Calculated properties

We ran r2SCAN+rVV10 with HSE06 band edges on Pm-3m SrTiO3(100) on R3m BaTiO3(11-20), fit 2 and found that its VBO (SrTiO3 − BaTiO3) is 0.110 eV and its CBO (SrTiO3 − BaTiO3) is -0.221 eV. In experiments on the interface of SrTiO3 with BaTiO3, the valence band offset is 0 eV (in size).